formula	symmetry	functional	formation energy from the elements [eV per atom]
CuVP2O8	#11	r2SCAN	-2.15